compound; space group; system; expt.; functional; remark; result
SnInAg6; P4/mmm; +1% biaxial strain in the (001) plane; -; GGA-PBE; -; density of states within about 0.2 eV of the Fermi level 0.295 states/eV per atom
AlIr2Si2; P-3m1; -; -; TPSS; -; density of states within about 0.2 eV of the Fermi level 0.209 states/eV per atom
rutile WO2; P42/mnm; -; -; vdW-DF; -; density of states within about 0.2 eV of the Fermi level 0.324 states/eV per atom
WVSe4; P-6m2; on the lattice of TaWSe4; -; PBE+D3(BJ); -; "density of states within about 0.2 eV of the Fermi level 0.223 states/eV per atom; spin polarisation near the Fermi level -41.54 %; largest spin moment on one atom 0.899 μB"
ordered Hf0.5Ti0.5O; R-3m; at 5 GPa; -; GGA-PBEsol; -; "density of states within about 0.2 eV of the Fermi level 0.601 states/eV per atom; mean Fermi velocity 4.185 10⁵ m/s"
HgBa; Pm-3m; +2% biaxial strain in the (001) plane; -; r²SCAN; -; "density of states within about 0.2 eV of the Fermi level 0.724 states/eV per atom; mean Fermi velocity 6.540 10⁵ m/s; mean in-plane stress, positive in tension 1.061 GPa"
LaTiO3; P3m1; -; LaTiO3 (orthorhombic, Pnma): ordered moment = 0.46 μB (for Ti); GGA-PBEsol; -; "density of states within about 0.2 eV of the Fermi level 0.514 states/eV per atom; spin polarisation near the Fermi level 91.12 %; largest spin moment on one atom 0.821 μB"
Hf2CN; R-3m; +2% biaxial strain in the (11-20) plane; -; r²SCAN; -; "density of states within about 0.2 eV of the Fermi level 0.221 states/eV per atom; mean Fermi velocity 9.164 10⁵ m/s; energy relative to the unstrained cell 16.91 meV/atom; mean in-plane stress, positive in tension 11.12 GPa"
Pd4GeGa; P-6m2; -; -; LDA; -; density of states within about 0.2 eV of the Fermi level 0.425 states/eV per atom
PtTiS2Se2; P-3m1; +3% biaxial strain in the (0001) plane, other dimensions held; -; rev-vdW-DF2; doubtful; density of states within about 0.2 eV of the Fermi level 0.336 states/eV per atom
OsNbLi2O6; R3; -; -; GGA-PBE; -; density of states within about 0.2 eV of the Fermi level 0.594 states/eV per atom
TiSeTe; P63mc; -; -; LDA; doubtful; density of states within about 0.2 eV of the Fermi level 0.521 states/eV per atom